First-principles data

LAK on r2SCAN geometries predicts that an In atom (bonded to 4 O; to 5 O without the defect; 3.24 Å from the defect) at an O vacancy holding two H (charge 0; as two H on metals; the missing O was bonded to 2 In and 2 Zn; nearest metals Zn at 1.8 Å, Zn at 2.0 Å, In at 2.2 Å, Ga at 3.4 Å and Ga at 3.5 Å) in amorphous InGaZnO4 (cooled at 270 K/ps) (remark: such values missed their lab check, which had only other elements; a learned potential made the glass; includes a lasting rearrangement of the glass; the sign means little, as η is near 1) has a ¹¹⁵In quadrupole coupling C_Q (eQV_zz/h) of -300 MHz. HSE06 on r2SCAN geometries predicts that an In atom (bonded to 5 O at 2.10 to 2.18 Å) in amorphous In2O3 (defect-free, quenched sample 3) (remark: such values missed their lab check, which had only other elements; a learned potential made the glass) has a ¹¹⁵In quadrupole coupling C_Q (eQV_zz/h) of -134 MHz.